With DD-r2SCANH with spin-orbit coupling, we obtain for F6 Li1 Sc1 Sr1 [P321] a difference between the lowest direct and fundamental band gaps (E_dir − Eg) in DD-r2SCANH of 0.05 eV. With DD-r2SCANH with spin-orbit coupling, we obtain for Y(CO₃)(OH)·H₂O [P2₁] a difference between the lowest direct and fundamental band gaps (E_dir − Eg) in DD-r2SCANH of 0.00 eV. With DD-r2SCANH with spin-orbit coupling, we obtain for K1 Se4 Sr2 Y1 [Cmmm] a difference between the lowest direct and fundamental band gaps (E_dir − Eg) in DD-r2SCANH of 0.04 eV. With DD-r2SCANH with spin-orbit coupling, we obtain for Cl3 Pd1 [C2/c] a difference between the lowest direct and fundamental band gaps (E_dir − Eg) in DD-r2SCANH of 0.11 eV. Calculations on beta-Li₃PS₄ with DD-r2SCANH yield a difference between the lowest direct and fundamental band gaps (E_dir − Eg) in DD-r2SCANH of 0.10 eV. With DD-r2SCANH, we obtain for B2 H7 K1 [P2₁2₁2₁] a difference between the lowest direct and fundamental band gaps (E_dir − Eg) in DD-r2SCANH of 0.05 eV. With DD-r2SCANH with spin-orbit coupling, we obtain for Na1 Sc1 Se2 [P2₁/m] a difference between the lowest direct and fundamental band gaps (E_dir − Eg) in DD-r2SCANH of 0.06 eV. Calculations on B2 Ca1 O6 Sn1 [P3̄1c] with DD-r2SCANH with spin-orbit coupling yield a difference between the lowest direct and fundamental band gaps (E_dir − Eg) in DD-r2SCANH of 0.34 eV. Calculations on Ge1 Hf1 O6 Sr2 [C2/m] with DD-r2SCANH with spin-orbit coupling yield a difference between the lowest direct and fundamental band gaps (E_dir − Eg) in DD-r2SCANH of 0.00 eV. Calculations on Cl1 Ge2 H1 S4 [P1] with DD-r2SCANH with spin-orbit coupling yield a difference between the lowest direct and fundamental band gaps (E_dir − Eg) in DD-r2SCANH of 0.03 eV. With DD-r2SCANH, we obtain for Be1 Li2 O4 Si1 [Pc] a difference between the lowest direct and fundamental band gaps (E_dir − Eg) in DD-r2SCANH of 0.29 eV. With DD-r2SCANH with spin-orbit coupling, we obtain for As2 Os3 P4 [Pnnm] a difference between the lowest direct and fundamental band gaps (E_dir − Eg) in DD-r2SCANH of 0.32 eV. With DD-r2SCANH with spin-orbit coupling, we obtain for Cd1 Na2 Se2 [P2₁/m] a difference between the lowest direct and fundamental band gaps (E_dir − Eg) in DD-r2SCANH of 0.00 eV. With DD-r2SCANH with spin-orbit coupling, we obtain for Ba2 Be2 Hf1 O6 [R3̄m] a difference between the lowest direct and fundamental band gaps (E_dir − Eg) in DD-r2SCANH of 0.00 eV. Calculations on Pb2ZnWO6 [Pmn21] with DD-r2SCANH with spin-orbit coupling yield a difference between the lowest direct and fundamental band gaps (E_dir − Eg) in DD-r2SCANH of 0.05 eV. Calculations on Bi2 Ca1 S3 Se1 [R3m] with DD-r2SCANH with spin-orbit coupling yield a difference between the lowest direct and fundamental band gaps (E_dir − Eg) in DD-r2SCANH of 0.00 eV.